a Si dangling bond (backed by two Si and one O) with added O near the interface of HfO2/SiO2 on Si(001) (0.6 Å inside the Si from interface 1, where its top (001) surface meets SiO<sub>2</sub>) was studied in hybrid DFT (HSE06) (remark: one site in one model; the site was built around H, so may be tight; a lower structure may be missing; not checked against measurements), where its oxygen binding energy (positive when bound, relative to the free atom) for a charge-conserving reaction at q = 0 equals 5.20 eV.